Calculated properties

formula; symmetry; method; result
CaNiO(AsO₄); P2₁2₁2₁; r2SCAN+U; magnetic moment 0.1 Bohr magnetons per atom
Cu₂Mg₁₁O₁₃; C2/m; r2SCAN; "11 component of the elastic stiffness tensor in Voigt notation 327 GPa; 12 component of the elastic stiffness tensor in Voigt notation 107 GPa; 13 component of the elastic stiffness tensor in Voigt notation 53.0 GPa; 22 component of the elastic stiffness tensor in Voigt notation 315 GPa; 23 component of the elastic stiffness tensor in Voigt notation 103 GPa; 33 component of the elastic stiffness tensor in Voigt notation 308 GPa"
Ca₂PbNpO₆; R3; r2SCAN; spacing between the uppermost valence band and the next one of like spin 0.05 eV
Ag2SiTeS4; P1; r2SCAN+rVV10; "m_e* (DOS) 2.3 m0; CB effective density of states at room temperature 8.7e+19 per cm³; CB1–CB2 separation 0.65 eV; m_h* 1.1 m0; DOS effective mass m*_DOS (holes) 1.8 m0; N_V (300 K) 6.1e+19 per cm³"